Calculated properties

Q: What does HISS give for a V_N–2H complex near the interface of Si₃N₄ on the polar GaN faces (1.5 Å into the amorphous Si3N4 from interface 1, the Ga face, (0001), of GaN against Si3N4) (remark: one site in one model; the passivant doesn't stay bonded at the defect; the defect moves or rebonds away from this site; the same calculation in HSE06 missed its lab check)?
A: The E(+3/+1) − E_V, with E_V of GaN is 1.49 eV.

Task: estimate the TASK result for V_N defect in the interface region of SiO₂ on GaN(11̄00) (0.5 Å into the GaN from interface 1, at a site bonded to 3 Ga + 1 Si) (remark: one site in one model; the defect moves or rebonds away from this site; includes a wider rearrangement of the stack; the same calculation in HSE06 missed its lab check).
Answer: E(+3/+1) − E_V, with E_V of GaN 1.29 eV

Q: What does HSE give for V_Ga near the HfO₂/(0001)-oriented GaN interface (6.1 Å into the GaN from interface 1, the Ga face, (0001), of GaN against HfO2, at a site bonded to 4 N) (remark: one site in one model; a metastable level; not converged with the cell's size; this method missed its lab check)?
A: The E(-2/-3) − E_V, with E_V of GaN is 1.71 eV, the trap level (-2/-3) below E_C of GaN is 1.50 eV, the Fermi level above the amorphous HfO₂ VBM at which charge states -2 and -3 have equal formation energy is 2.83 eV and the trap depth below the conduction band of amorphous HfO₂, -2/-3 transition is 2.73 eV.

Task: estimate the HISS result for (V_O + H) near the interface of GaN(0001) with overlying Al₂O₃ (2.7 Å into the amorphous Al2O3 from interface 1, the Ga face, (0001), of GaN against Al2O3) (remark: one site in one model; the passivant doesn't stay bonded at the defect; includes a wider rearrangement of the stack; its depth differs with its charge; the same calculation in HSE06 missed its lab check).
Answer: E(+3/+1) − E_V, with E_V of GaN 2.60 eV

Q: What does HSE give for V_Ga near the Al₂SiO₅/(0001)-oriented GaN interface (4.1 Å into the GaN from interface 2, the N face, (000-1), of GaN against Al2SiO5, at a site bonded to 4 N) (remark: one site in one model; a nearby site is lower; a lower state of another sort isn't counted; this method missed its lab check)?
A: The E(-2/-3) − E_V, with E_V of GaN is 2.29 eV, the trap level (-2/-3) below E_C of GaN is 0.92 eV, the Fermi level above the amorphous Al₂SiO₅ VBM at which charge states -2 and -3 have equal formation energy is 3.24 eV and the trap depth below the conduction band of amorphous Al₂SiO₅, -2/-3 transition is 2.48 eV.

Task: estimate the HSE result for Ga vacancy near the pseudomorphic Al₀.₅Ga₀.₅N/GaN(0001) interface (6.0 Å into the Al0.5Ga0.5N from interface 2, the N face, (000-1), of GaN against Al0.5Ga0.5N, at a site bonded to 4 N) (remark: one site in one model; one charge is only metastable; the defect moves or rebonds away from this site; not converged with the cell's size; this method missed its lab check).
Answer: E(+4/+3) − E_V, with E_V of GaN -0.16 eV, trap level (+4/+3) below E_C of GaN 3.37 eV, E(+4/+3) − E_V, with E_V of Al₀.₅Ga₀.₅N 0.30 eV and trap level (+4/+3) below E_C of Al₀.₅Ga₀.₅N 3.84 eV

Q: What does HSE give for Ga vacancy near the pseudomorphic Al₀.₂₅Ga₀.₇₅N/GaN(0001) interface (3.5 Å into the Al0.25Ga0.75N from interface 2, the N face, (000-1), of GaN against Al0.25Ga0.75N, at a site bonded to 4 N) (remark: one site in one model; a metastable level; the defect moves or rebonds away from this site; includes a wider rearrangement of the stack; a broken-symmetry spin state; this method missed its lab check)?
A: The E(+2/+1) − E_V, with E_V of GaN is 0.51 eV, the trap level (+2/+1) below E_C of GaN is 2.70 eV, the E(+2/+1) − E_V, with E_V of Al₀.₂₅Ga₀.₇₅N is 0.75 eV and the trap level (+2/+1) below E_C of Al₀.₂₅Ga₀.₇₅N is 2.96 eV.